Crystal	Space group	System	measured	Method	Remark	Average electron effective mass [mₑ]
Ba2Ag2S2Se	C2/m	-	-	r2SCAN+D3(BJ)	-	0.31
indium(II) sulfide	P6_3/mmc	at 8 gigapascals	InS (orthorhombic, Pnnm) at ambient pressure: electron mass 0.4 m_e	rev-vdW-DF2	doubtful	0.14
Cd4SnTe5	Imm2	-	-	PBEsol	-	0.49
Lu2Si2O7	C2/m	at 4.5 GPa	-	HSE06	-	0.47